[r2SCAN] tetragonal BaRhGe3 [I4mm, no. 107]: energy of formation = -0.59 eV/atom
[PET-OMat-S+D3(BJ) (machine-learned potential)] cubic InN, +1.6% biaxial (001) strain at constant perpendicular cell length: energy relative to the unstrained cell = 6.613 meV/atom, mean in-plane stress, positive in tension = 4.069 GPa
[PBEsol] tetragonal MgAl2Se4 [P-42m, no. 111]: bulk modulus = 41 GPa
[r2SCAN] hexagonal Ta2N [P63/mmc, no. 194], with the lattice vectors of Re2N: mean distance to the nearest neighbour = 2.117 Å, mean distance from the Ta site to its 3 nearest neighbours = 2.117 Å